compound  symmetry  system  theory  DOS near E<sub>F</sub> (about ±0.2 eV) [states/eV per atom]
CoNiSi<sub>4</sub> (10-10)  R-3m, rhombohedral  5.4-Å-thick slab  r2SCAN  0.403